| Crystal | Symmetry | System | Functional | a-axis lattice constant [angstrom] | Cell parameter along the c axis [angstrom] | avg. dopant–NN distance (14 neighbors) [angstrom] | per-atom volume change ΔV/V_0 [%] |
|---|---|---|---|---|---|---|---|
| In2Au4ScLa | No. 166 | silver at the gold position (AgAu) (14-fold site), substitution level 1/16 | r²SCAN | 4.815 | 25.63 | 3.133 | 0.078 |